Within r2SCAN+rVV10, α-In2Se3-type Ga2SSe2 QL, atomic order Se-Ga-S-Ga-Se (bottom first) (coherent P → −P switching at fixed lattice parameters, from the state with the 4-fold metal below and 6-fold above, s the all-atom path length) (remark: not checked against measurements) is found to have an electrostatic potential offset of the upper vacuum from the lower vacuum at path coordinate s = 2.27 Å of 0.00 V.